Simulation summary

1. tetragonal SrTiO3 (space group I4/mcm), Ge substituting for Ti, 1 in 8: r2SCAN meta-GGA ΔE<sub>sub</sub> 4.80 eV
2. Cd2 Hf1 O6 Sn1 (space group R3, #146), point defect Bi<sub>Sn</sub>, 1 in 4: r²SCAN+rVV10 (remark: doubtful: it includes the strain energy of another functional's geometry) ΔE<sub>sub</sub> 3.29 eV
3. Ge4 N3 Sc10 (space group I4/mmm, #139), point defect F<sub>N</sub> (site 1 of 2), 1 in 6: SevenNet-l3i5 (machine-learned potential) ΔE<sub>sub</sub> -1.21 eV
4. GaSiTe4 (space group I-4), Zn substituting for Ga, 1 in 8: DFT-LDA (remark: doubtful: it includes the strain energy of another functional's geometry) ΔE<sub>sub</sub> 0.55 eV
5. Al1 As1 Ga6 Sb6 (space group Imm2, #44), point defect Sn<sub>Sb</sub> (site 3 of 3), 1 in 12: DFT-LDA (remark: doubtful: it includes the strain energy of another functional's geometry) ΔE<sub>sub</sub> 0.73 eV
6. ordered TaAs<sub>0.4</sub>P<sub>0.6</sub> (space group P-6m2, #187), point defect Si<sub>As</sub>, 1 in 6: r2SCAN meta-GGA ΔE<sub>sub</sub> 1.19 eV
7. Ba2 Ni1 P1 (space group R3m, #160), point defect Sr<sub>Ba</sub> (site 2 of 2), 1 in 14: vdW-DF-cx (remark: doubtful: it includes the strain energy of another functional's geometry) ΔE<sub>sub</sub> -0.11 eV
8. In5 S7 (space group C2/m, #12), point defect Br<sub>S</sub> (site 3 of 4), 1 in 21: PET-OMat-S (machine-learned potential) ΔE<sub>sub</sub> -0.27 eV
9. indium(II) telluride (InTe) (space group I4/mcm, #140), point defect Gd<sub>In</sub> (4-fold site), 1 in 16: DFT (PBEsol) ΔE<sub>sub</sub> -2.10 eV
10. Co8 Mo1 Nb2 Ta1 (space group P3m1, #156), point defect Ir<sub>Co</sub> (site 2 of 4), 1 in 24: PET-OMat-S (machine-learned potential) ΔE<sub>sub</sub> -0.45 eV
11. Bi3Se4 (space group R-3m), I substituting for Se (6-fold site), 1 in 16: MACE-MPA-0 (machine-learned potential) (remark: doubtful: it includes the strain energy of another functional's geometry) ΔE<sub>sub</sub> 0.78 eV
12. discandium carbide (Sc<sub>2</sub>C) (space group P-3m1, #164), point defect Ta<sub>Sc</sub>, 1 in 18: r²SCAN-L (remark: doubtful: it includes the strain energy of another functional's geometry) ΔE<sub>sub</sub> 0.25 eV
13. K2NiF4-type calcium orthosilicate, point defect Ir<sub>Ca</sub>, 1 in 10: PET-OMat-S (machine-learned potential) ΔE<sub>sub</sub> 8.89 eV
14. YCd2SbO6 (space group R3), Mo substituting for Sb, 1 in 4: HSE06 hybrid DFT (remark: doubtful: it includes the strain energy of another functional's geometry) ΔE<sub>sub</sub> -0.74 eV
15. C1 Hf3 N4 Zr2 (space group C2/m, #12), point defect W<sub>Zr</sub>, 1 in 6: PET-OMat-S (machine-learned potential) ΔE<sub>sub</sub> 2.75 eV
16. 1T-hafnium(IV) telluride (space group P-3m1, #164), point defect I<sub>Te</sub>, 1 in 18: rVV10 ΔE<sub>sub</sub> -0.50 eV
17. pyrite-type GeN<sub>2</sub> (space group Pa-3, #205), point defect S<sub>Ge</sub>, 1 in 8: DFT (PBEsol) ΔE<sub>sub</sub> 4.02 eV
18. Fr4 O5 Te1 (space group I4, #79), substitutional vanadium on the Te site, 1 in 4: HSE06 hybrid DFT (remark: doubtful: the cell's symmetry or starting geometry may have kept it from a lower structure) ΔE<sub>sub</sub> -3.28 eV
19. Al1 C2 Mo1 Ti2 (space group P6<sub>3</sub>mc, #186), point defect Ga<sub>Al</sub>, 1 in 8: PET-OMat-S (machine-learned potential) ΔE<sub>sub</sub> 0.03 eV
20. As3 K2 (space group Fmmm, #69), point defect Ba<sub>K</sub> (8-fold site), 1 in 12: AM05 (remark: doubtful: it includes the strain energy of another functional's geometry) ΔE<sub>sub</sub> -0.70 eV
21. S5 Se1 Zr3 (space group P1, #1), point defect Br<sub>Se</sub>, 1 in 4: HSE06+D3(BJ) (remark: doubtful: it includes the strain energy of another functional's geometry) ΔE<sub>sub</sub> -0.25 eV
22. ordered Ge<sub>0.75</sub>Si<sub>0.25</sub>C (space group Pm, #6), point defect Ga<sub>Si</sub>, 1 in 4: DFT (PBEsol) ΔE<sub>sub</sub> -0.04 eV
23. Ta4N5 (space group I4/m), C substituting for N (4-fold site), 1 in 20: optPBE-vdW ΔE<sub>sub</sub> 1.54 eV
24. Pt1 Si1 Zr1 (space group P31m, #157), point defect Bi<sub>Si</sub> (next to 3 Pt and 6 Zr), 1 in 9: DFT (PBEsol) ΔE<sub>sub</sub> 2.80 eV
25. Ba3Au2Zn2P4 (space group P-3m1), Al substituting for Zn, 1 in 8: DFT (PBEsol) ΔE<sub>sub</sub> -0.13 eV
26. ordered RuAs<sub>1.5</sub>P<sub>0.5</sub> (space group Pm, #6), point defect Bi<sub>P</sub>, 1 in 4: DFT (PBEsol) ΔE<sub>sub</sub> 1.86 eV
27. W3MoSe3Te5 (space group P3m1), Nb substituting for W (next to 6 Se), 1 in 9: DFT-LDA (remark: doubtful: it includes the strain energy of another functional's geometry) ΔE<sub>sub</sub> -1.21 eV
28. La2 O6 Sn1 Sr1 (space group R-3, #148), point defect K<sub>Sr</sub>, 1 in 4: DFT (PBEsol) ΔE<sub>sub</sub> 4.65 eV
29. InAl7N8 (space group Pm), O substituting for N (site 2 of 8), 1 in 16: MACE-MPA-0 (machine-learned potential) ΔE<sub>sub</sub> -1.98 eV
30. Sc3As2Se (space group C2/m), Sn substituting for As, 1 in 10: MS0 (remark: doubtful: it includes the strain energy of another functional's geometry) ΔE<sub>sub</sub> 1.98 eV
31. In3Ga4AlN8 (space group R3m), Ge substituting for In (site 2 of 3), 1 in 9: DFT (PBEsol) ΔE<sub>sub</sub> -0.57 eV
32. tantalum(III) nitride (TaN) (space group I4<sub>1</sub>md, #109), point defect P<sub>N</sub>, 1 in 18: HSE06 hybrid DFT (remark: doubtful: it includes the strain energy of another functional's geometry) ΔE<sub>sub</sub> 2.93 eV